Simulation summary

According to SevenNet-0 (machine-learned potential), SrLaPd2As2 [#44] has a volume of 23.3 Å³/atom.

At the GGA-PBEsol level, the AuAg2SiSe4 (100) surface [#121] (8.7 Å thick film) shows a work function of 5.72 eV.

According to GGA-PBEsol, Hf6CuTe2 [P-62m] has a lowest optical phonon at the zone centre (negative if imaginary) of 82.94 cm⁻¹.

At the HSE06 hybrid DFT level, ordered SrTa0.5Nb0.5NO2 [#79] shows a volume of 13.2 Å³/atom.

At the v2-sregTM level, Ca2Au4Zn3Ga [C222] shows a density of states within about 0.4 eV of the Fermi level of 0.431 states/eV per atom.

At the HSE06 hybrid DFT level, GdNi4As2 [#136] shows a calculated band gap of 0.00 eV.

According to HISS, the CsScS2 (11-20) surface [#160] (9.6 Å thick film) has an electron affinity of 1.29 eV.

According to PET-MAD-S 1.6 (machine-learned potential), LaRuPdSi2 [#119] has a shear modulus (Hill average) of 60.37 GPa, a Young's modulus (Hill average) of 151.7 GPa, an elastic constant C11 of 203.6 GPa, an elastic constant C12 of 93.81 GPa, an elastic constant C13 of 73.27 GPa and an elastic constant C33 of 108.3 GPa.

At the GGA-PBEsol level, a neutral W vacancy in WRu3Si2 [P4/mmm] (24-atom cell, from the pure elements) (remark: doubtful) shows a formation energy of 3.14 eV.

According to r2SCAN meta-GGA, the (110) surface of Cd2SeTe [Pmn21] (8.0 Å film) has a mean distance to the nearest neighbour of 2.609 Å, a distance between the film's outermost nuclei of 8.111 Å and a shortest distance between two atoms of 2.474 Å.

At the GGA-PBEsol level, dihafnium sulfide [#194] shows a volume of 18.9 Å³/atom.

At the PET-OMat-S (machine-learned potential) level, neutral interstitial Cu in TiGaF6 [#148] (32-atom supercell, elemental reference states) shows a formation energy of 2.83 eV.

At the r2SCAN meta-GGA level, NbTiS2Se2 [#12] shows a density of states within about 0.4 eV of the Fermi level of 0.451 states/eV per atom.

At the HSE06 hybrid DFT level, a neutral Y antisite on the Pd site (next to 3 Tl and 6 Y) in YPdTl [#157] (27-atom supercell, elemental reference states) (remark: doubtful: it includes the strain energy of another functional's geometry) shows a formation energy of 3.48 eV.

According to HSE06 hybrid DFT, a neutral Y-on-Ag antisite in Sr2YAgSe4 [P2/m] (32-atom cell, from the pure elements) (remark: doubtful: it includes the strain energy of another functional's geometry) has a formation energy of -2.62 eV.

At the GGA-PBEsol level, UW3N8 [#221] shows a volume of 10.2 Å³/atom.

At the r2SCAN meta-GGA level, Lu substituting for Ag in chalcopyrite AgInS2 [I-42d] (25% Lu) (remark: doubtful) shows a net spin moment of the cell of 0.294 μB and a largest spin moment on one atom of 0.090 μB.

At the r²SCAN+rVV10 level, the SrCa2Al (110) surface [#99] (8.2 Å thick film) shows a density of states within about 0.2 eV of the Fermi level of 0.880 states/eV per atom.

At the r²SCAN+SOC level, ordered LaPtSb0.5P0.5 [#156] shows a density of states within about 0.2 eV of the Fermi level of 0.373 states/eV per atom.

According to PBEsol+DMFT, V2AlC MAX phase [P63/mmc] has a largest lasting moment of a d shell in the paramagnet of 0.153 μB and a largest instantaneous moment of a d shell of 1.799 μB.

According to GGA-PBEsol, TiPdZnAl [#216] (remark: without LO-TO splitting) has a highest zone-center phonon frequency of 262 cm-1.

At the GGA-PBEsol level, the LaY3S6 (010) surface [#11] (6.0 Å thick film) shows an ionization energy of 5.74 eV.

According to GGA-PBEsol, Pb at the Ge position (site 1 of 3) in ordered Sn0.4Ge0.3Si0.3 [#8] (1 out of 9) has a lattice constant a of 7.319 Å, a lattice constant b of 4.230 Å, a lattice constant c of 17.57 Å, a mean distance from the doped site to its 4 nearest neighbours of 2.751 Å and a change in volume per atom of 2.057 %.

At the r2SCAN meta-GGA level, the Sc2SbSe (001) surface [#59] (13.8 Å thick film) shows a density of states within about 0.2 eV of the Fermi level of 0.496 states/eV per atom.